Relaxed structures from a DFT study of SiClCH3 adsorbed on Co/Si-terminated CoSi2(110)

They can include metastable forms and reference structures, such as a clean host or a free molecule. Learned potentials proposed many of the starting structures, and made any amorphous part.

A slab (CClCo30H3Si61), relaxed in rev-vdW-DF2 with the first 54 atoms held:
96
Lattice="11.3475 0 0 -3.7825 10.6985 0 0 0 25" pbc="T T F"
Co 0 0 6
Si 6.935 0.446 6
Si 9.456 1.337 6
Co 5.043 1.783 6
Si 0.63 2.229 6
Si 3.152 3.12 6
Co -1.261 3.566 6
Si 5.674 4.012 6
Si 8.195 4.904 6
Co 3.783 5.349 6
Si -0.63 5.795 6
Si 1.891 6.687 6
Co -2.522 7.132 6
Si 4.413 7.578 6
Si 6.935 8.47 6
Co 2.522 8.915 6
Si -1.891 9.361 6
Si 0.63 10.253 6
Si 1.261 0.446 7.891
Co 8.195 0.892 7.891
Si 3.783 1.337 7.891
Si 6.304 2.229 7.891
Co 1.891 2.675 7.891
Si 8.826 3.12 7.891
Si 0 4.012 7.891
Co 6.935 4.458 7.891
Si 2.522 4.904 7.891
Si 5.043 5.795 7.891
Co 0.63 6.241 7.891
Si 7.565 6.687 7.891
Si -1.261 7.578 7.891
Co 5.674 8.024 7.891
Si 1.261 8.47 7.891
Si 3.782 9.361 7.891
Co -0.63 9.807 7.891
Si 6.304 10.253 7.891
Co 0 0 9.783
Si 6.935 0.446 9.783
Si 9.456 1.337 9.783
Co 5.043 1.783 9.783
Si 0.63 2.229 9.783
Si 3.152 3.12 9.783
Co -1.261 3.566 9.783
Si 5.674 4.012 9.783
Si 8.195 4.904 9.783
Co 3.783 5.349 9.783
Si -0.63 5.795 9.783
Si 1.891 6.687 9.783
Co -2.522 7.132 9.783
Si 4.413 7.578 9.783
Si 6.935 8.47 9.783
Co 2.522 8.915 9.783
Si -1.891 9.361 9.783
Si 0.63 10.253 9.783
Co 8.186 0.895 11.635
Co 6.94 4.466 11.624
Co 0.615 6.236 11.644
Co 5.686 8.026 11.616
Si 1.247 0.424 11.699
Si 3.807 1.323 11.704
Si 6.306 2.237 11.684
Co 1.889 2.668 11.721
Si 8.827 3.12 11.701
Si -0.024 4.018 11.7
Si 2.521 4.931 11.671
Si 5.043 5.802 11.684
Si 7.579 6.691 11.701
Si -1.28 7.582 11.698
Si 1.272 8.46 11.677
Si 3.781 9.363 11.683
Co -0.618 9.816 11.672
Si 6.298 10.258 11.689
Si 3.249 3.206 13.449
Si 0.51 2.194 13.464
Co 3.789 5.389 13.548
Si -0.631 5.799 13.535
Si 1.888 6.688 13.529
Si 4.447 7.62 13.535
Co 2.538 8.909 13.531
Si -1.9 9.358 13.532
Si 6.918 0.464 13.556
Si 9.389 1.312 13.575
Co 5.033 1.856 13.602
Co 10.051 3.571 13.578
Si 5.717 4.049 13.559
Si 8.146 4.902 13.551
Co 8.815 7.132 13.581
Si 6.885 8.437 13.551
Si 0.584 10.139 13.628
Co 7.526 10.671 13.565
Si 4.286 0.957 15.488
Cl 2.418 1.466 16.336
H 2.444 10.611 16.624
C 5.276 0.35 16.961
H 0.919 10.299 17.525
H 5.492 1.199 17.628

A slab (CClCo30H3Si61), relaxed in rev-vdW-DF2 with the first 54 atoms held:
96
Lattice="11.3475 0 0 -3.7825 10.6985 0 0 0 25" pbc="T T F"
Co 0 0 6
Si 6.935 0.446 6
Si 9.456 1.337 6
Co 5.043 1.783 6
Si 0.63 2.229 6
Si 3.152 3.12 6
Co -1.261 3.566 6
Si 5.674 4.012 6
Si 8.195 4.904 6
Co 3.783 5.349 6
Si -0.63 5.795 6
Si 1.891 6.687 6
Co -2.522 7.132 6
Si 4.413 7.578 6
Si 6.935 8.47 6
Co 2.522 8.915 6
Si -1.891 9.361 6
Si 0.63 10.253 6
Si 1.261 0.446 7.891
Co 8.195 0.892 7.891
Si 3.783 1.337 7.891
Si 6.304 2.229 7.891
Co 1.891 2.675 7.891
Si 8.826 3.12 7.891
Si 0 4.012 7.891
Co 6.935 4.458 7.891
Si 2.522 4.904 7.891
Si 5.043 5.795 7.891
Co 0.63 6.241 7.891
Si 7.565 6.687 7.891
Si -1.261 7.578 7.891
Co 5.674 8.024 7.891
Si 1.261 8.47 7.891
Si 3.782 9.361 7.891
Co -0.63 9.807 7.891
Si 6.304 10.253 7.891
Co 0 0 9.783
Si 6.935 0.446 9.783
Si 9.456 1.337 9.783
Co 5.043 1.783 9.783
Si 0.63 2.229 9.783
Si 3.152 3.12 9.783
Co -1.261 3.566 9.783
Si 5.674 4.012 9.783
Si 8.195 4.904 9.783
Co 3.783 5.349 9.783
Si -0.63 5.795 9.783
Si 1.891 6.687 9.783
Co -2.522 7.132 9.783
Si 4.413 7.578 9.783
Si 6.935 8.47 9.783
Co 2.522 8.915 9.783
Si -1.891 9.361 9.783
Si 0.63 10.253 9.783
Co 1.887 2.669 11.612
Co 0.62 6.233 11.617
Si 1.254 0.447 11.702
Co 8.178 0.897 11.704
Si 3.781 1.334 11.704
Si 6.28 2.239 11.69
Si 8.838 3.13 11.697
Si -0.008 4.008 11.703
Co 6.938 4.459 11.666
Si 2.52 4.909 11.68
Si 5.031 5.795 11.689
Si 7.582 6.689 11.697
Si -1.27 7.576 11.692
Co 5.688 8.023 11.651
Si 1.264 8.448 11.665
Si 3.783 9.352 11.676
Co -0.619 9.813 11.663
Si 6.309 10.256 11.691
Si 6.791 0.44 13.484
Si 9.519 1.369 13.495
Si 5.64 4.01 13.517
Si 8.219 4.906 13.522
Si 4.385 7.571 13.507
Si 6.95 8.478 13.527
Co 2.518 8.893 13.519
Si -1.884 9.36 13.529
Co 0.003 0.006 13.57
Co 4.957 1.849 13.622
Si 0.675 2.263 13.551
Si 3.059 3.142 13.561
Co -1.252 3.582 13.576
Co 3.761 5.349 13.553
Si -0.574 5.829 13.555
Si 1.844 6.665 13.556
Co -2.516 7.131 13.576
Si 0.566 10.129 13.635
Si 4.246 0.911 15.527
H 1.818 1.175 16.03
C 2.738 1.095 16.625
Cl 5.743 0.334 16.883
H 2.844 2.005 17.238
H 2.671 0.229 17.3

A slab (CClCo30H3Si61), relaxed in rev-vdW-DF2 with the first 54 atoms held:
96
Lattice="11.3475 0 0 -3.7825 10.6985 0 0 0 25" pbc="T T F"
Co 0 0 6
Si 6.935 0.446 6
Si 9.456 1.337 6
Co 5.043 1.783 6
Si 0.63 2.229 6
Si 3.152 3.12 6
Co -1.261 3.566 6
Si 5.674 4.012 6
Si 8.195 4.904 6
Co 3.783 5.349 6
Si -0.63 5.795 6
Si 1.891 6.687 6
Co -2.522 7.132 6
Si 4.413 7.578 6
Si 6.935 8.47 6
Co 2.522 8.915 6
Si -1.891 9.361 6
Si 0.63 10.253 6
Si 1.261 0.446 7.891
Co 8.195 0.892 7.891
Si 3.783 1.337 7.891
Si 6.304 2.229 7.891
Co 1.891 2.675 7.891
Si 8.826 3.12 7.891
Si 0 4.012 7.891
Co 6.935 4.458 7.891
Si 2.522 4.904 7.891
Si 5.043 5.795 7.891
Co 0.63 6.241 7.891
Si 7.565 6.687 7.891
Si -1.261 7.578 7.891
Co 5.674 8.024 7.891
Si 1.261 8.47 7.891
Si 3.782 9.361 7.891
Co -0.63 9.807 7.891
Si 6.304 10.253 7.891
Co 0 0 9.783
Si 6.935 0.446 9.783
Si 9.456 1.337 9.783
Co 5.043 1.783 9.783
Si 0.63 2.229 9.783
Si 3.152 3.12 9.783
Co -1.261 3.566 9.783
Si 5.674 4.012 9.783
Si 8.195 4.904 9.783
Co 3.783 5.349 9.783
Si -0.63 5.795 9.783
Si 1.891 6.687 9.783
Co -2.522 7.132 9.783
Si 4.413 7.578 9.783
Si 6.935 8.47 9.783
Co 2.522 8.915 9.783
Si -1.891 9.361 9.783
Si 0.63 10.253 9.783
Co 8.205 0.894 11.631
Co 6.925 4.451 11.639
Si 5.075 5.81 11.645
Co 5.666 8.027 11.641
Si 1.266 0.456 11.687
Si 3.802 1.327 11.692
Si 6.308 2.214 11.667
Co 1.92 2.69 11.672
Si 8.849 3.109 11.671
Si 0.002 4.013 11.684
Si 2.533 4.921 11.68
Co 0.622 6.252 11.706
Si 7.575 6.688 11.71
Si 1.28 8.482 11.695
Si 3.777 9.378 11.667
Co -0.648 9.785 11.672
Si 6.318 10.278 11.672
Si -1.308 7.561 11.752
Si 9.447 1.331 13.514
Co 5.085 1.79 13.549
Si 0.637 2.242 13.517
Si 3.264 3.191 13.494
Si 8.215 4.798 13.459
Co 3.892 5.397 13.521
Si -0.667 5.79 13.545
Si 2.025 6.713 13.492
Si 6.892 8.569 13.457
Si 0.693 10.271 13.496
Co 0.021 0.025 13.565
Si 6.98 0.468 13.558
Co -1.238 3.559 13.565
Co 2.569 8.943 13.555
Si -1.904 9.35 13.556
Si 5.824 3.981 13.701
Co 8.746 7.102 13.667
Si 4.519 7.707 13.704
Si 5.434 5.934 15.197
Cl 7.495 6.662 15.793
H 3.732 5.348 16.883
C 4.771 5.703 16.938
H 5.377 4.965 17.483
H 4.798 6.657 17.485

A slab (CClCo30H3Si61), relaxed in rev-vdW-DF2 with the first 54 atoms held:
96
Lattice="11.3475 0 0 -3.7825 10.6985 0 0 0 25" pbc="T T F"
Co 0 0 6
Si 6.935 0.446 6
Si 9.456 1.337 6
Co 5.043 1.783 6
Si 0.63 2.229 6
Si 3.152 3.12 6
Co -1.261 3.566 6
Si 5.674 4.012 6
Si 8.195 4.904 6
Co 3.783 5.349 6
Si -0.63 5.795 6
Si 1.891 6.687 6
Co -2.522 7.132 6
Si 4.413 7.578 6
Si 6.935 8.47 6
Co 2.522 8.915 6
Si -1.891 9.361 6
Si 0.63 10.253 6
Si 1.261 0.446 7.891
Co 8.195 0.892 7.891
Si 3.783 1.337 7.891
Si 6.304 2.229 7.891
Co 1.891 2.675 7.891
Si 8.826 3.12 7.891
Si 0 4.012 7.891
Co 6.935 4.458 7.891
Si 2.522 4.904 7.891
Si 5.043 5.795 7.891
Co 0.63 6.241 7.891
Si 7.565 6.687 7.891
Si -1.261 7.578 7.891
Co 5.674 8.024 7.891
Si 1.261 8.47 7.891
Si 3.782 9.361 7.891
Co -0.63 9.807 7.891
Si 6.304 10.253 7.891
Co 0 0 9.783
Si 6.935 0.446 9.783
Si 9.456 1.337 9.783
Co 5.043 1.783 9.783
Si 0.63 2.229 9.783
Si 3.152 3.12 9.783
Co -1.261 3.566 9.783
Si 5.674 4.012 9.783
Si 8.195 4.904 9.783
Co 3.783 5.349 9.783
Si -0.63 5.795 9.783
Si 1.891 6.687 9.783
Co -2.522 7.132 9.783
Si 4.413 7.578 9.783
Si 6.935 8.47 9.783
Co 2.522 8.915 9.783
Si -1.891 9.361 9.783
Si 0.63 10.253 9.783
Co 8.2 0.898 11.596
Co 1.915 2.669 11.606
Co 0.649 6.243 11.635
Co -0.665 9.803 11.609
Si 1.25 0.458 11.693
Si 3.792 1.315 11.693
Si 6.298 2.193 11.691
Si 8.86 3.11 11.696
Si 0.02 4.004 11.69
Co 6.933 4.437 11.702
Si 2.517 4.893 11.665
Si 5.042 5.808 11.701
Si 7.554 6.689 11.7
Si -1.249 7.575 11.669
Co 5.663 8.036 11.703
Si 1.238 8.489 11.69
Si 3.761 9.38 11.718
Si 6.307 10.265 11.712
Si 5.56 3.908 13.474
Si 8.33 4.901 13.467
Co 3.724 5.301 13.505
Co -2.448 7.119 13.509
Si 4.252 7.581 13.543
Co -0.008 0.14 13.552
Si 7.068 0.509 13.572
Si 9.366 1.325 13.557
Co 5.065 1.643 13.573
Si 0.803 2.298 13.593
Si 3.158 3.046 13.586
Co -1.184 3.503 13.577
Si -0.57 5.768 13.562
Si 1.856 6.753 13.58
Si 7.043 8.54 13.55
Co 2.397 9.067 13.565
Si -1.911 9.408 13.596
Si 0.394 10.192 13.619
Si 5.639 8.075 15.408
H 4.884 10.291 16.243
Cl 6.201 6.358 16.469
C 5.206 9.35 16.709
H 4.397 8.965 17.347
H 6.088 9.542 17.339

A slab (CClCo30H3Si61), relaxed in rev-vdW-DF2 with the first 54 atoms held:
96
Lattice="11.3475 0 0 -3.7825 10.6985 0 0 0 25" pbc="T T F"
Co 0 0 6
Si 6.935 0.446 6
Si 9.456 1.337 6
Co 5.043 1.783 6
Si 0.63 2.229 6
Si 3.152 3.12 6
Co -1.261 3.566 6
Si 5.674 4.012 6
Si 8.195 4.904 6
Co 3.783 5.349 6
Si -0.63 5.795 6
Si 1.891 6.687 6
Co -2.522 7.132 6
Si 4.413 7.578 6
Si 6.935 8.47 6
Co 2.522 8.915 6
Si -1.891 9.361 6
Si 0.63 10.253 6
Si 1.261 0.446 7.891
Co 8.195 0.892 7.891
Si 3.783 1.337 7.891
Si 6.304 2.229 7.891
Co 1.891 2.675 7.891
Si 8.826 3.12 7.891
Si 0 4.012 7.891
Co 6.935 4.458 7.891
Si 2.522 4.904 7.891
Si 5.043 5.795 7.891
Co 0.63 6.241 7.891
Si 7.565 6.687 7.891
Si -1.261 7.578 7.891
Co 5.674 8.024 7.891
Si 1.261 8.47 7.891
Si 3.782 9.361 7.891
Co -0.63 9.807 7.891
Si 6.304 10.253 7.891
Co 0 0 9.783
Si 6.935 0.446 9.783
Si 9.456 1.337 9.783
Co 5.043 1.783 9.783
Si 0.63 2.229 9.783
Si 3.152 3.12 9.783
Co -1.261 3.566 9.783
Si 5.674 4.012 9.783
Si 8.195 4.904 9.783
Co 3.783 5.349 9.783
Si -0.63 5.795 9.783
Si 1.891 6.687 9.783
Co -2.522 7.132 9.783
Si 4.413 7.578 9.783
Si 6.935 8.47 9.783
Co 2.522 8.915 9.783
Si -1.891 9.361 9.783
Si 0.63 10.253 9.783
Co 6.923 4.459 11.626
Co 5.668 8.008 11.648
Co -0.643 9.802 11.649
Si 1.248 0.452 11.682
Co 8.193 0.889 11.673
Si 3.782 1.326 11.667
Si 6.28 2.229 11.69
Co 1.903 2.691 11.653
Si 8.823 3.132 11.689
Si -0.014 4.011 11.69
Si 2.57 4.913 11.735
Si 5.018 5.779 11.719
Co 0.66 6.238 11.654
Si 7.578 6.679 11.7
Si -1.264 7.562 11.686
Si 1.258 8.48 11.666
Si 3.768 9.35 11.683
Si 6.31 10.242 11.687
Si 6.842 0.417 13.473
Si 9.485 1.352 13.51
Si 0.626 2.242 13.514
Si 5.713 3.982 13.532
Si -0.614 5.796 13.509
Si 4.388 7.6 13.509
Si 6.94 8.462 13.531
Si -1.897 9.344 13.52
Co 0 0 13.561
Co 4.993 1.787 13.559
Co 10.066 3.577 13.567
Si 8.139 4.871 13.57
Si 1.768 6.69 13.648
Co 8.83 7.106 13.571
Co 2.492 8.887 13.556
Si 0.612 10.244 13.551
Si 3.045 3.025 13.652
Co 3.835 5.351 13.668
Si 2.059 4.745 15.144
Cl 3.911 5.384 16.151
H 0.005 4.024 16.343
C 0.999 4.371 16.655
H 1.493 3.592 17.255
H 0.901 5.285 17.259
